Calculated properties

(111) surface of cubic bixbyite Y₂O₃, initially clean, following adsorption of 0.5 HCl nm⁻², surface area of 1.94 nm² per cell
functional: r2SCAN+rVV10
mean net atomic charge (Bader) of added Cl with 3 Y neighbors: -0.82 e
average Cl–Y distance for added Cl with 3 bonded Y neighbours: 2.934 Å

O-covered Cu(100) at a coverage of 23.7 O atoms/nm², starting from the clean surface, surface area of 1.01 nm² per cell
functional: r2SCAN+rVV10
remark: a rebuilt layer, which a real surface needn't reach; its electronic state is in doubt; r2SCAN+rVV10's magnetism here may be an artefact
mean q_Bader of added O (bound to 4 Cu, at least one of them > 0.6 Å above the O): -1.11 e
average bond distance r(O–Cu) for added O located more than 0.6 Å below the topmost of its 4 bonded Cu: 1.900 Å

anatase TiO₂ (001), hydroxylated with 4.7 terminal OH per nm², at a HCl coverage of 4.7 per nm², surface area of 1.28 nm² per cell
functional: r2SCAN+rVV10
mean net atomic charge (Bader) of added Cl with 1 Ti neighbors: -0.66 e
average Cl–Ti distance for added Cl with 1 bonded Ti neighbours: 2.442 Å

bromine-modified amorphous InGaZnO₄ (bare starting surface, 6.0 substitutions/nm², each replacing one O with 2 Br), surface area of 1.16 nm² per cell
functional: r2SCAN+rVV10
remark: a rebuilt layer, which a real surface needn't reach; one patch of a glass that a learned potential made
mean net atomic charge (Bader) of added Br with 1 Ga neighbors: -0.50 e
average Br–Ga distance for added Br with 1 bonded Ga neighbours: 2.265 Å

F-covered Ir(111) at a coverage of 5.2 F atoms/nm², starting from the clean surface, surface area of 0.76 nm² per cell
functional: r2SCAN+rVV10
mean net atomic charge (Bader) of added F with 1 Ir neighbors: -0.54 e
average F–Ir distance for added F with 1 bonded Ir neighbours: 1.912 Å

originally pristine α-quartz SiO₂(0001) siloxane surface that has adsorbed 7.0 HBr per square nanometer, surface area of 1.44 nm² per cell
functional: r2SCAN+rVV10
remark: a rebuilt layer, which a real surface needn't reach
mean net atomic charge (Bader) of added Br with 1 Si neighbors: -0.70 e
average Br–Si distance for added Br with 1 bonded Si neighbours: 2.214 Å

originally adsorbate-free Si(100) with buckled dimer rows in p(2×2) order, with 5.1 H nm⁻² added by adsorption, surface area of 1.18 nm² per cell
functional: r2SCAN+rVV10
mean net atomic charge (Bader) of added H with 1 Si neighbors: -0.67 e
average H–Si distance for added H with 1 bonded Si neighbours: 1.493 Å

OH-covered m-HfO₂(1̄11) with 2.3 nm⁻² on-top and 2.3 nm⁻² bridge-bonded OH, after one-for-one Cl-for-OH exchange of 0.8 OH nm⁻², surface area of 1.31 nm² per cell
functional: r2SCAN+rVV10
mean net atomic charge (Bader) of added Cl with 1 Hf neighbors: -0.75 e
average Cl–Hf distance for added Cl with 1 bonded Hf neighbours: 2.575 Å

TiN(100) surface carrying 1.4 adsorbed chlorine atoms per nm², with no adsorbates beforehand, surface area of 0.71 nm² per cell
functional: r2SCAN+rVV10
mean net atomic charge (Bader) of added Cl with 1 Ti neighbors: -0.70 e
average Cl–Ti distance for added Cl with 1 bonded Ti neighbours: 2.335 Å

hydroxylated monoclinic ZrO₂(1̄11) surface bearing 4.5 bridging OH/nm², after 1.5 OH/nm² were substituted by Cl, surface area of 1.33 nm² per cell
functional: r2SCAN+rVV10
mean net atomic charge (Bader) of added Cl with 1 Zr neighbors: -0.74 e
average Cl–Zr distance for added Cl with 1 bonded Zr neighbours: 2.599 Å

initially bare (101̄0) surface of wurtzite ZnO, with 0.7 nm⁻² O each replaced by 2 F, surface area of 1.34 nm² per cell
functional: r2SCAN+rVV10
mean net atomic charge (Bader) of added F with 3 Zn neighbors: -0.79 e
average F–Zn distance for added F with 3 bonded Zn neighbours: 2.042 Å

InP(110) surface carrying 16.3 adsorbed fluorine atoms per nm², with no adsorbates beforehand, surface area of 1.47 nm² per cell
functional: r2SCAN+rVV10
remark: a rebuilt layer, which a real surface needn't reach
mean net atomic charge (Bader) of added F with 1 P neighbors: -0.81 e
average F–P distance for added F with 1 bonded P neighbours: 1.563 Å

initially bare bixbyite In2O3(111), after adsorbing 6.8 HF per nm², 1.78 nm² cell
functional: r2SCAN+rVV10
remark: a rebuilt layer, which a real surface needn't reach
mean net atomic charge (Bader) of added H with 1 O neighbors: 0.64 e
average H–O distance for added H with 1 bonded O neighbours: 0.983 Å

F-covered Al(100) at a coverage of 3.1 F atoms/nm², starting from the clean surface, surface area of 1.27 nm² per cell
functional: r2SCAN+rVV10
remark: a rebuilt layer, which a real surface needn't reach
mean q_Bader of added F (bound to 2 Al, at least one of them > 0.6 Å above the F): -0.97 e
average bond distance r(F–Al) for added F located more than 0.6 Å below the topmost of its 2 bonded Al: 1.861 Å

initially bare Si0.5Ge0.5(100), with buckled dimers (p(2×2)), after adsorbing 4.9 Br per nm², surface area of 1.23 nm² per cell
functional: r2SCAN+rVV10
remark: one random arrangement of the alloy
mean net atomic charge (Bader) of added Br with 1 Si neighbors: -0.68 e
average Br–Si distance for added Br with 1 bonded Si neighbours: 2.228 Å

clean (100) surface of cubic TaN after uptake of 1.3 O atoms/nm², surface area of 0.77 nm² per cell
functional: r2SCAN+rVV10
remark: a rebuilt layer, which a real surface needn't reach; the starting surface has a lower form
mean net atomic charge (Bader) of added O with 1 Ta neighbors: -0.98 e
average O–Ta distance for added O with 1 bonded Ta neighbours: 1.720 Å